GeS$_{2}$ (space group I$\bar{4}$2d), substitutional Bi on the S site ($\mathrm{Bi_{S}}$), 1-in-20 replacement / HSE06 / calculated largest energy gap near the Fermi level: 1.388 eV / calculated energy of the lowest unoccupied state relative to the highest occupied state: 1.388 eV / net magnetic moment of the simulation cell (spin only): 1 μB / largest local spin magnetic moment μ$_{spin}$: 0.372 μB [experimental value: undoped GeS2 (amorphous): optical gap = 3.15 eV]
RaCa$_{2}$Sb$_{2}$ (radium calcium antimonide) (space group P$\bar{3}$m1), substitutional Sn on the Sb site ($\mathrm{Sn_{Sb}}$), 1-in-12 replacement / DD-r2SCANH (remark: doubtful) / calculated largest energy gap near the Fermi level: 1.052 eV
K$_{2}$Mg$_{2}$AsBi (space group P4mm), substitutional Ca on the Mg site ($\mathrm{Ca_{Mg}}$), 1-in-8 replacement / mTASK / calculated largest energy gap near the Fermi level: 3.050 eV / calculated energy of the lowest unoccupied state relative to the highest occupied state: 3.050 eV
Ni$_{2}$GeO$_{4}$ (space group Fd$\bar{3}$m), substitutional Ta on the Ge site ($\mathrm{Ta_{Ge}}$), 1-in-4 replacement / DD-RSH-CAM (remark: doubtful: the moment doesn't fit the electron count, so bands are partly filled on this k-mesh) / calculated largest energy gap near the Fermi level: 4.227 eV / calculated energy of the lowest unoccupied state relative to the highest occupied state: 0.000 eV / net magnetic moment of the simulation cell (spin only): 15.5 μB / largest local spin magnetic moment μ$_{spin}$: 1.809 μB
beta-TeI (space group C2/m) / r2SCAN+D3(BJ) / calculated largest energy gap near the Fermi level: 0.941 eV / calculated energy of the lowest unoccupied state relative to the highest occupied state: 0.941 eV [experimental value: band gap = 0.78 eV (β, single crystal, thermal gap from conductivity, electrical conductivity vs temperature)]
LiF$_{2}$H (space group P6$_{3}$/mmc), neutral H monovacancy ($\mathrm{V_{H}}$), 32 atoms per supercell / HSE06 / calculated largest energy gap near the Fermi level: 5.998 eV / calculated energy of the lowest unoccupied state relative to the highest occupied state: 4.276 eV / net magnetic moment of the simulation cell (spin only): 1 μB / largest local spin magnetic moment μ$_{spin}$: 0.460 μB
InAl$_{2}$PAs$_{2}$ (space group P3m1) / HISS / calculated largest energy gap near the Fermi level: 1.931 eV / calculated energy of the lowest unoccupied state relative to the highest occupied state: 1.931 eV
KHg$_{2}$AlS$_{4}$ (potassium mercury aluminum sulfide) (space group I222), neutral K self-interstitial ($\mathrm{K_{i}}$), 32 atoms per supercell / PBEsol / calculated largest energy gap near the Fermi level: 1.025 eV / calculated energy of the lowest unoccupied state relative to the highest occupied state: 0.000 eV